First-principles data

Q: What does DFT-HSE06 give for trigonal Ag₇Cu₂(101̄0) (space group P3̄m1) (9.8 Å film) (remark: doubtful: it includes the strain energy of another functional's geometry)?
A: The surface formation energy is 0.91 J m-2.

Task: estimate the EAM (force field) result for orthorhombic W₇Ag(0 1 0) (space group Cmmm) (4.4 Å film).
Answer: surface formation energy 2.28 J m-2